First-principles data

Task: estimate the SevenNet-0 (machine-learned potential) result for CdAlAsS (R3m).
Answer: V/N 24.4 Å³ per atom

Q: What does PBEsol give for Ta incorporated on the Nb sublattice (Ta(Nb)) in a sheet of NbTe3 (sublattice concentration 1/8)?
A: The work function φ is 4.80 eV.